First-principles data

Crystal & Symmetry & Case & Method & Remark & Isotropic ⁶⁷Zn hyperfine coupling a [MHz] & Axial ⁶⁷Zn hyperfine coupling b (A∥ = a + 2b) [MHz] \\
\hline
wurtzite ZnO & - & F-Cu pair (F_O–Cu_Zn), charge +1, spin 1/2, about Cs symmetry, nucleus: Zn with 4 O at 1.96 to 2.00 Å, 3.1 Å from the atom with the most spin, mean of 2 alike & DFT-HSE06 & the isotropic part lacks core polarization & -1.77 & -0.21 \\
InGaZnO4 & P2/m & N on O's site, Ga and Zn ordered in rows, charge 0, spin 1/2, on the O site with 2 Ga and 2 Zn at a mean 2.03 Å, about Cs symmetry, nucleus: Zn with 4 O at 1.95 to 1.99 Å, 2.5 Å from the atom with the most spin & DFT-HSE06 & the isotropic part lacks core polarization & -16.5 & 2.48 \\